Computed values

## clean θ-TaN(0001) slab terminated in Ta, ordered monolayer of the phosphonic acid C12H27O3P (R-PO(OH)2 → RPO3H* + ½ H2, R = dodecyl), surface density 3.84 molecules per nm², 2 in each cell
rev-vdW-DF2 results
remark: not checked against measurements
work function of the uncoated surface: 5.30 eV

## Nb monomer at an A step (square microfacet) on Re(0001)
DFT-PBEsol results
energy at the step's foot relative to the terrace: -1.168 eV

## amorphous indium-gallium oxide (1:1 In:Ga), O atom (bonded to 1 In and 2 Ga at 1.82 to 2.11 Å), melt-quench model no. 6, without defects
r²SCAN with semicore states results
remark: such values missed their lab check; a learned potential made the glass
quadrupole coupling C_Q of ¹⁷O: 4.59 MHz

## corundum-type Ga$_2$O$_3$, N incorporated on the O sublattice, q = +5, N relaxed into a vacancy–N_i-like complex, phonon–electron scattering omitted, n$_{def}$ = 1 × 10^20 cm^-3
HSE06 (partly with r²SCAN force constants) + T-matrix and Boltzmann transport results
remark: the same calculation in r2SCAN missed its lab check on dopants that give free carriers; the defect's scattering is probably a little low
lattice thermal conductivity at 300 K (perpendicular to c): 9.03 W/(m K)
lattice thermal conductivity at 300 K (along c): 10.3 W/(m K)

## amorphous phase of GeSe, reaction Ge-Se + HCl → Ge-Cl + H-Se of one molecule with one Ge-Se bond, single site selected for low E$_{TS}$, d(Ge–Se) = 2.41 Å, θ(Ge–Se–Ge) = 113°, attacked Ge bonded to 1 Se + 3 Ge, leaving Se to 2 Ge
r²SCAN+rVV10 results
remark: not checked against measurements; a learned potential made the glass
energy of the molecule beside the bond before it reacts (relative to the free gas and the empty glass): -0.58 eV

## reaction Ir(EtCp)* → Ir(cyclo[C(CH2CH2)CHCHCHCH])* + H* on Ir(100)
rev-vdW-DF2 results
C-H distance in the transition state (breaking bond): 1.50 Å
magnitude of the transition state's imaginary frequency (rigid slab): 740 cm-1
net Bader charge on the adsorbate in the transition state: 0.24 e
zero-point correction to the forward barrier: -0.17 eV

## complex of Re(C$_2$H$_5$)F$_5$ with Zn(C$_2$H$_5$)F formed when ReF$_6$ and Zn(C$_2$H$_5$)$_2$ exchange ligands in the gas phase, spin-1/2 state
r²SCAN-D4//ωB97X-D3(BJ) results
remark: not checked against measurements; strong spin-orbit coupling is left out
enthalpy at 298 K relative to the separated reactants: -129.2 kJ/mol

## an N dangling bond (backed by three Si) near the interface of Si3N4 on Si(111), 5.2 Å into the amorphous Si3N4 from interface 1, total charge 0, reaction: N-H + H′2 → N-H′ + HH′
HISS + transition-state theory with a kT/h prefactor results
remark: one path at one site in one model; more than one step, with one saddle converged; not checked against measurements
log10 of the zero-point-corrected forward rate per second (at 125 °C): -7.7
log10 of the zero-point-corrected forward rate per second (at 400 °C): 1.0
log10 of the zero-point-corrected reverse rate per second (at 125 °C): -7.7
log10 of the zero-point-corrected reverse rate per second (at 400 °C): 1.0

## gas-phase dissociation Cr(CO)4(CNMe)⁺ → Cr(CO)3(CNMe)⁺ + CO, CNMe: methyl isocyanide
ωB97M-V//ωB97X-D3(BJ) results
remark: not checked against measurements; far from the other functionals; the double hybrid and the other functionals disagree; a ground state's spin is unsure
dissociation energy at 0 K: 0.48 eV

## dimerized Si$_{0.5}$Ge$_{0.5}$(100) (2×1) with one Cl adsorbed on every dimer atom, one impact of a neutral 25 eV Ar atom, perpendicular incidence, target point 0.1 Å from the highest Si, line 0.64 Å from Cl lying 1.9 Å above the top and 0.10 Å from Si lying at the top, substrate at 0 K
r²SCAN+rVV10 on r²SCAN geometries results
remark: not checked against measurements; a longer run might end differently; one trajectory, not a mean
lasting energy change (of the relaxed slab and whatever left it, at rest, over the untouched slab and the free projectile): 5.03 eV

## α-cristobalite SiO$_2$(101) at a single-silanol coverage of 4.9 groups/nm², etch step (*O)3Si(NH2) + HF(g) + H2O(g) → (*O)2SiF(NH2) + *OH + H2O(g) (HF breaking the Si-O back bond, with H2O as the proton's relay), simulation cell of 1.63 nm²
HSE06-D3(BJ)//r²SCAN+rVV10 with a CCSD(T) cluster correction results
remark: r2SCAN+rVV10 missed its lab check on barriers; a proton is already shared or passed in the adsorbed state; other bonds change too
activation barrier (from the adsorbed state): 1.40 eV

## the gas-phase ion-pair formation e⁻ + GaCl2(NEtMe) → GaCl(NEtMe)⁺ + Cl⁻ + e⁻
CCSD(T)//ωB97X-D3(BJ) results
remark: not checked against measurements
thermochemical threshold energy at 0 K: 7.80 eV

## amorphous In-Ga oxide (In:Ga = 2:1), O atom (bonded to 1 In and 2 Ga at 1.87 to 2.29 Å), defect-free, quenched sample 8
LAK on r²SCAN geometries results
remark: such values missed their lab check; a learned potential made the glass
quadrupole coupling C_Q of ¹⁷O: 2.24 MHz

## anatase TiO$_2$ (101) (bulk I41/amd, free-standing slab, 6 cation layers), 2×1 lateral cell (39 Å²), no adsorbates, 1 substitutional Hf at Ti sites, dopants in the subsurface cation layer
r²SCAN+rVV10 results
remark: not checked against measurements; the k-mesh can miss a band edge
ionisation energy (face near the dopants): 7.78 eV
ionisation energy (far face): 7.69 eV
electron affinity (face near the dopants): 5.14 eV
electron affinity (far face): 5.04 eV
computed band gap (counting any surface states): 2.64 eV

## wurtzite Al$_{0.67}$Sc$_{0.33}$N(0001) film sandwiched between two Pt(111) electrodes under short-circuit boundary conditions, 8 cation planes thick, ordered alloy with zigzag chains of the rarer cation, fcc Pt strained to fit the film, single domain, with 1/3 F added for each outermost cation at its top interface, polarized away from the top interface, planes counted from the interface that the polarization points away from
r²SCAN+rVV10 results
remark: not checked against measurements; an interface reacted
density of states at the Fermi level in cation plane 1: 0.019 per eV per cation
density of states at the Fermi level in cation plane 2: 0.0030 per eV per cation
density of states at the Fermi level in cation plane 3: 0.00026 per eV per cation
density of states at the Fermi level in cation plane 4: 9.5e-05 per eV per cation
density of states at the Fermi level in cation plane 5: 0.00034 per eV per cation
density of states at the Fermi level in cation plane 6: 0.00075 per eV per cation

## Cu$_2$O(111) (clean surface), Cl atom (in Cl4Si2; bonded to Si; one of 3 alike) of reacted Si2Cl6 (split into Cl4Si2 (on Cu and O) and 2 × Cl (on Cu)), areal coverage of 0.81 per square nanometer
r²SCAN ΔSCF on r²SCAN+rVV10 geometries results
remark: not checked against measurements; another termination may be more stable; the surface is metastable, as it has a lower form; other products may be lower
core-level Cl 2p3/2 binding-energy shift (relative to Cl bonded to Si in gaseous Si2Cl6): -1.62 eV
initial-state part of the Cl 2p3/2 shift (relative to Cl bonded to Si in gaseous Si2Cl6): -0.31 eV
final-state (screening) part of the Cl 2p3/2 shift (relative to Cl bonded to Si in gaseous Si2Cl6): -1.31 eV

## a-HfO$_2$ (6.7 OH/nm²), Ti atom (bonded to 4 O, and to 2 O of the surface) of intact adsorbed Ti(OMe)4, areal coverage of 0.84 per square nanometer
r²SCAN on r²SCAN+rVV10 geometries results
remark: one small patch, and a learned potential made the glass; a bond of the surface opens; less sure, as electrons probably drifted into a level that the hole pulls down
Bader charge of Ti (with the core hole, counting its charge): 2.07 e
adsorbate's gain of Bader electrons with the core hole (which overstates the charge transfer): 0.47

## intermediate of the gas-phase ligand exchange PtH(CH3)2Cp + AlH3 → PtH2(CH3)Cp + AlH2(CH3), singlet, with both the reactant and the product bonds
ωB97X-D3(BJ) results
Al-C distance (bond that the reaction forms): 2.11 Å
Al-C Mayer bond order (bond that the reaction forms): 0.64

## the reaction N2H4* → NH2NH* + H* on Mo(321) precovered with 2.7 CH2CHCH2 per nm², 1.11 nm² cell
rev-vdW-DF2 results
remark: this method missed its lab check on clean surfaces' barriers; any barrier to entering the layer is left out
energy of the transition state relative to the gas-phase reactant: -0.95 eV

## amorphous phase of La$_2$Si$_2$O$_7$, one Ar atom, at one cell's bottleneck, in a ring of 4 La, 1 Si and 5 O atoms, centred 1.68 Å from the nearest atom of the undisturbed glass, closest contact Ar to O 2.60 Å
r²SCAN on r²SCAN+rVV10 geometries results
remark: not checked against measurements; a learned potential made the glass; bonds of the glass change; one of the path's saddles is unconfirmed, so the barrier may be too low
barrier to permeation (highest point of the easiest path through the glass, relative to the free gas): 2.65 eV
barrier to diffusion (highest point of the easiest path through the glass, relative to the lowest site): 1.82 eV

## Pt(CH$_3$O)Cl(CO)$_2$ + CH$_3$OH → Pt(CH$_3$O)$_2$(CO)$_2$ + HCl (gas-phase protonolysis)
PW6B95-D3(BJ)//ωB97X-D3(BJ) results
remark: the same calculation in ωB97M-V missed its lab check on transition metals' reaction enthalpies
reaction enthalpy at 298 K: 81.8 kJ/mol

## InP in P63mc, wurtzite structure, in shear on (0001) along [1-100], other stresses relaxed
DFT-PBEsol results
true shear stress (at 1.4% shear strain): 0.36 GPa
true shear stress (at 3.5% shear strain): 0.92 GPa
true shear stress (at 7% shear strain): 1.81 GPa
true shear stress (at 10.5% shear strain): 2.64 GPa
true shear stress (at 14% shear strain): 3.36 GPa
true shear stress (at 17.5% shear strain): 3.97 GPa

## HfZrO4 in Pc, F on O's site next to Mg on Hf's site, polar orthorhombic phase, Hf and Zr in alternate (001) planes, charge 0, spin 1/2, on the O site with 1 Hf and 2 Zr at a mean 2.11 Å, about C1 symmetry, nucleus: Hf with 7 O at 2.02 to 2.26 Å, 2.26 Å from the atom with the most spin
DFT-HSE06 results
remark: this charge is never the stable one; the isotropic part lacks core polarization
isotropic ¹⁷⁷Hf hyperfine coupling a: -14.9 MHz
axial ¹⁷⁷Hf hyperfine coupling b (A∥ = a + 2b): -0.58 MHz

## SrTiO$_3$(001) (tetragonal, SrO-terminated), bare before adsorption of 7.4 HCl per nm², removal of one surface atom as SrCl2(g), surface area of 1.21 nm² per cell
RPBE//r²SCAN+rVV10 results
remark: not checked against measurements; a rebuilt layer, which a real surface needn't reach; an upper bound
removal energy (at the easiest site found, with any ligands taken from the surface): 2.57 eV